Simulation summary

With harmonic transition-state theory on r²SCAN+rVV10//rev-vdW-DF2, we obtain for the loss of one H atom from adsorbed CH₃CH₂C to the Ru(101̄1) surface, leaving CH₃CHC* and H* (remark: the same calculation in rev-vdW-DF2 missed its lab check on barriers) a log10 k_fwd (s⁻¹) at 200 °C of 8.5, a log10 k_fwd (s⁻¹) at 300 °C of 9.3, a log10 k_fwd (s⁻¹) at 400 °C of 9.8 and a log10(k_rev/s⁻¹) at 300 °C, per site at unit coverages of 7.5. With harmonic transition-state theory on RPBE//rev-vdW-DF2, we obtain for Si₂H₆(ads) → SiH₃SiH₂(ads) + H(ads) on Mo(110) at a F precoverage of 10.7 nm⁻² (1.12 nm² cell) (remark: the layer rearranges into a higher form than its reference, and a lower one may exist; an adsorbed state may be short-lived; it may split as it lands; the layer has a lower arrangement that the search missed; the reactant is unbound in this method, so this means little) a log10 k_fwd (s⁻¹) at 200 °C of 10.6, a log10 k_fwd (s⁻¹) at 300 °C of 10.8 and a log10 k_fwd (s⁻¹) at 400 °C of 11.0. With harmonic transition-state theory on rev-vdW-DF2, we obtain for the loss of one H atom from adsorbed N(CH₃)₃ to the Rh(111) surface, leaving CH₃N(CH₂)CH₃* and H* (remark: this method missed its lab check on barriers) a log10 k_fwd (s⁻¹) at 200 °C of 6.8, a log10 k_fwd (s⁻¹) at 300 °C of 7.9, a log10 k_fwd (s⁻¹) at 400 °C of 8.6, a log10(k_rev/s⁻¹) at 300 °C, per site at unit coverages of 5.6 and a log10 of the probability of reaction per surface impingement from the gas at 300 °C of 0.0. With harmonic transition-state theory on r²SCAN+rVV10//rev-vdW-DF2, we obtain for the dissociation of Mo(NH₂)(HI)* into Mo(NH₂)* and HI* on Mo/N-terminated β-Mo₂N(001) (remark: the same calculation in rev-vdW-DF2 missed its lab check on barriers) a log10 k_fwd (s⁻¹) at 200 °C of 8.7, a log10 k_fwd (s⁻¹) at 300 °C of 9.4, a log10 k_fwd (s⁻¹) at 400 °C of 9.9 and a log10(k_rev/s⁻¹) at 300 °C, per site at unit coverages of 10.2. With harmonic transition-state theory on rev-vdW-DF2, we obtain for (CH₃)₂NNH₂(ads) → CH₃N(CH₂)NH₂(ads) + H(ads) on Ir(111) at a F precoverage of 11.6 nm⁻² (1.03 nm² cell) (remark: this method missed its lab check on clean surfaces' barriers; may be too fast, as any rise to the separated fragments isn't counted) a log10 k_fwd (s⁻¹) at 200 °C of 10.0, a log10 k_fwd (s⁻¹) at 300 °C of 10.5 and a log10 k_fwd (s⁻¹) at 400 °C of 10.9.